DFT results

With r²SCAN+rVV10, we obtain for the interface between Mo(110) and HfO₂(210) (polar orthorhombic hafnia structure) an interface distance d_int of 1.50 angstrom.
Calculations on V(110) on HfO2(111) (baddeleyite structure) with r²SCAN+rVV10 yield an interface distance d_int of 1.36 angstrom.
With r²SCAN+rVV10, we obtain for the interface between V(110) and ZrO₂(1̄11) (baddeleyite structure) an interface distance d_int of 1.28 angstrom.
Calculations on the interface between Ag(111) and TiO2-terminated BaTiO₃(001) (cubic perovskite type) with r²SCAN+rVV10 yield an interface distance d_int of 2.53 angstrom.
With r²SCAN+rVV10, we obtain for the interface between Au(111) and Si-terminated La₂SiO₅(010) (X1 oxyorthosilicate type) an interface distance d_int of 2.16 angstrom.
Calculations on Cu(001) on In2O3(110) (bixbyite structure) with r²SCAN+rVV10 yield an interface distance d_int of 1.82 angstrom.
Calculations on the interface between Pt(111) and ZrSiO₄(101) (zircon type) with r²SCAN+rVV10 yield an interface distance d_int of 2.34 angstrom.
Calculations on the interface between Cu(111) and BaSO₄(001) (baryte type) with r²SCAN+rVV10 yield an interface distance d_int of 2.31 angstrom.
Calculations on the interface between Pt(111) and Hf-terminated SrHfO₃(010) (orthorhombic perovskite type) with r²SCAN+rVV10 yield an interface distance d_int of 2.18 angstrom.
Calculations on the interface between Cr(110) and CaZrO₃(001) (orthorhombic perovskite type) with r²SCAN+rVV10 yield an interface distance d_int of 1.45 angstrom.
Calculations on the interface between Au(111) and MgWO₄(010) (wolframite type) with r²SCAN+rVV10 yield an interface distance d_int of 2.72 angstrom.
Calculations on the interface between Pt(001) and TiO2-terminated SrTiO₃(001) (cubic perovskite type) with r²SCAN+rVV10 yield an interface distance d_int of 2.10 angstrom.
With r²SCAN+rVV10, we obtain for Pd(001) on KCl(110) (rock salt structure) an interface distance d_int of 2.31 angstrom.
Calculations on the interface between CuPd(110) and Sr₂TiO₄(001) (K2NiF4 type) with r²SCAN+rVV10 yield an interface distance d_int of 2.40 angstrom.
With r²SCAN+rVV10, we obtain for the interface between Cu(111) and Sr-terminated SrSnO₃(010) (orthorhombic perovskite type) an interface distance d_int of 2.42 angstrom.
With r²SCAN+rVV10, we obtain for the interface between Ag(111) and HfO₂(1̄11) (baddeleyite structure) an interface distance d_int of 2.06 angstrom.